DFT results

When Ge2O6SnZr [Fm-3m, no. 225] is calculated with PBE, the electron effective mass is 0.31 m_e.
When Mg2O6SiSn [R3, no. 146] (+1.2% strain applied along the [0001] axis) is calculated with r²SCAN, the volume per atom is 10 Å³/atom.